Computed values

Within r2SCAN+D3(BJ), Ga$_{9}$TeSe$_{5}$S$_{3}$ (space group No. 157) (middle dopant–dopant configuration) is found to have a calculated maximum gap around the Fermi energy of 1.227 eV and a calculated energy gap between occupied and unoccupied states of 1.227 eV.

The (100) facet of YAu$_{2}$Al$_{2}$ (space group No. 139) (slab thickness = 10.2 Å) was studied in HSE06 (remark: doubtful), where its DOS within ~0.2 eV of E$_{F}$ equals 0.496 states/eV per atom.